Calculated properties

When the reaction RuO4 → RuO3* + O* at a full inhibitor layer of isopropanol (bound by iPrOH → C3H7O* + ½ H2; 5.0 per nm²) on bare (100) face of TiN (lateral cell area 1.78 nm², under 10 Pa of gas) is calculated with transition-state theory on optB88-vdW//r²SCAN+rVV10 (remark: not checked against measurements; from a constrained structure, not a true saddle; its electronic state is in doubt; other bonds change too; with estimated vibrations), the Arrhenius activation energy at 250 °C, relative to the adsorbed state is 0.75 eV, the log k (base 10, k in s⁻¹) for the surface reaction from the adsorbed state at 250 °C is 6.0, the common logarithm of the rate coefficient for the reverse process (per second) at 250 °C is 11.4 and the log10 of the site-normalized forward reaction rate in s⁻¹ at 250 °C, treating the reaction as irreversible is 4.2.

We ran transition-state theory on rev-vdW-DF2//r²SCAN+rVV10 on the reaction NH2* + aniline → NHPh* + NH3 on amorphous Si3N4 with 4.3 NH2 and 4.3 NH per nm² (1.16 nm² cell, gas at 10 Pa) (remark: this method missed its lab check on sticking probabilities; its edge-sharing tetrahedra may be unusually reactive; one patch of a glass that a learned potential made; the adsorbed and transition states count from slightly different forms of the surface; the slab has a lower form; with estimated vibrations) and found that its Arrhenius activation energy at 250 °C, relative to the adsorbed state is 1.67 eV and its log k (base 10, k in s⁻¹) for the surface reaction from the adsorbed state at 250 °C is -4.5.